First-principles data

| compound | symmetry | case | functional | lowest optical-branch frequency at the BZ center (negative for an imaginary mode) [cm-1] |
|---|---|---|---|---|
| CdPbS2 | P4/mmm | - | vdW-DF-cx | 37.05 |
| Ni2 S1 | Cmcm, no. 63 | - | rVV10 | 116.0 |
| H5 Ir1 Sr2 | I4mm, no. 107 | +2.4% uniaxial strain along [001] | PBEsol+D3(BJ) | 119.2 |
| Cu1 Mo1 Ni1 | P-6m2, no. 187 | - | SevenNet-0 (machine-learned potential) | 30.60 |
| Cu1 Ni1 Zr1 | I4mm, no. 107 | on the lattice of TiNiCu | r2SCAN | 225.8 |
| L12 TiPt3 | Pm-3m, no. 221 | at 12 GPa | HSE06 | 114.5 |
| wurtzite InP | P63mc | +1.5% uniaxial strain along [1-100], other dimensions held | GFN1-xTB (tight binding) | 47.59 |
| Ca1 Ga3 Zn1 | I-4m2, no. 119 | - | HSE12 | 70.14 |